Simulation summary

## an adlayer of atomic I on Si-terminated MnP-type RhSi(011) (axes b < a < c), 1.58 nm² cell
optB88-vdW//rev-vdW-DF2 results
remark: not checked against measurements; lies above a mixture of thinner and denser layers in rev-vdW-DF2
integral formation energy per adsorbate at 8.2 nm⁻², referred to gaseous I2: -1.19 eV
integral formation energy per adsorbate at 8.8 nm⁻², referred to gaseous I2: -1.11 eV